HSE06 (partly with r2SCAN force constants) + T-matrix run on 3C-SiC (F-43m), Br on C's site, charge +3 (remark: not checked against measurements; the defect's scattering is probably a little low; a charged defect's resonance can depend on the cell's size; from a small supercell, whose images affect the defect strongly) finished: lowest-lying phonon scattering resonance frequency, phase-shift derived, sharp or broad = 5.1 THz
HSE06 (partly with r2SCAN force constants) + T-matrix run on corundum-type Ga2O3, point defect C_O, q = +4, off-site relaxation to a geometry resembling C_i + neighboring vacancy (remark: not checked against measurements; the defect's scattering is probably a little low; a charged defect's resonance can depend on the cell's size) finished: lowest-lying phonon scattering resonance frequency, phase-shift derived, sharp or broad = 2.1 THz
r2SCAN + T-matrix run on wurtzite GaN (P63mc), Sb on Ga's site, charge +1, 1 unpaired electron (remark: not checked against measurements; the defect's scattering is probably a little low; a charged defect's resonance can depend on the cell's size; leaves out scattering by the defect's spin or reorientation) finished: lowest-lying phonon scattering resonance frequency, phase-shift derived, sharp or broad = 1.5 THz
PBEsol (partly with r2SCAN force constants) + T-matrix run on diamond cubic Si, point defect Ru_Si, charge-neutral (remark: not checked against measurements; from a small supercell, whose images affect the defect strongly) finished: lowest-lying phonon scattering resonance frequency, phase-shift derived, sharp or broad = 2.5 THz
HSE06 (partly with r2SCAN force constants) + T-matrix run on sapphire (Al2O3), point defect Sc_Al, net charge: -1, unpaired electrons: 1 (remark: not checked against measurements; the defect's scattering is probably a little low; a charged defect's resonance can depend on the cell's size; leaves out scattering by the defect's spin or reorientation) finished: lowest-lying phonon scattering resonance frequency, phase-shift derived, sharp or broad = 5.7 THz
PBEsol (partly with r2SCAN force constants) + T-matrix run on wurtzite AlN (P63mc), Mn on Al's site, charge -1, 5 unpaired electrons (remark: not checked against measurements; the defect's scattering is probably a little low; a charged defect's resonance can depend on the cell's size; leaves out scattering by the defect's spin or reorientation) finished: lowest-lying phonon scattering resonance frequency, phase-shift derived, sharp or broad = 4.9 THz
r2SCAN + T-matrix run on C (Fd-3m), Ni on C's site, charge +2 (remark: not checked against measurements) finished: lowest-lying phonon scattering resonance frequency, phase-shift derived, sharp or broad = 7.4 THz
r2SCAN + T-matrix run on cubic BAs, point defect Ga_B, charge-neutral (remark: not checked against measurements) finished: lowest-lying phonon scattering resonance frequency, phase-shift derived, sharp or broad = 3.8 THz